Simulation summary

- SrCa4Ag5 in P4/mmm, +1% biaxial strain in the (001) plane: PET-OMat-S (machine-learned potential) atomic volume 26.9 Å^3/atom
- MnPd5 in Amm2, -1.5% uniaxial strain along [100]: MACE-MPA-0 (machine-learned potential) strain energy 2.180 meV per atom, uniaxial stress σ (positive in tension) -2.998 GPa
- ZnGd3O in R-3m: HSE06 atomic volume 22.0 Å^3/atom
- AuInSb in I4mm: r2SCAN+SOC enthalpy of formation 0.10 eV per atom
- HgCd3Zn4Te8 in R3m, +2.4% shear strain between [0001] and [1-100]: r²SCAN hole effective mass (harmonic mean over directions) 0.205 m_0, strain energy 0.960 meV per atom, shear stress 0.399 GPa
- ferroelectric orthorhombic hafnium(IV) oxide, +1.12% shear strain between [010] and [001]: r²SCAN strain energy 0.425 meV per atom, shear stress 1.090 GPa
- CdHgSeTe in Pmm2: r²SCAN minimum optical phonon frequency ω_min at the Γ point (imaginary modes negative) 19.43 cm⁻¹
- UWN4 in P4/mmm, +1.5% biaxial strain in the (001) plane, other dimensions held: LDA+SOC computed band-gap energy 0.00 eV